DFT results

Q: What does r2SCAN meta-GGA give for RuFe4Hf5 (#123)?
A: The max. atomic-sphere spin moment m_s is 1.10 Bohr magnetons.